First-principles data

We ran r2SCAN meta-GGA on Ba1 Mg3 Se4 (space group P6₃/mmc) and found that its theoretical smallest direct gap is 2.165 eV. We ran r2SCAN meta-GGA on Mo1 Ta1 W2 (space group Immm) (under an applied pressure of 4 GPa) and found that its density of states within about 0.2 eV of the Fermi level is 0.365 states/eV per atom and its mean Fermi velocity is 8.055 10⁵ m/s. When gallium monoxide (space group Imm2) ([010] axis strained uniaxially by -0.5%) is calculated with GFN1-xTB (tight binding), the volume is 16.6 Å³/atom. We ran PET-OMat-S (machine-learned potential) on Al2 Ga1 In2 P5 (space group R3m) (under an applied pressure of 1 GPa) and found that its volume is 22.7 Å³/atom.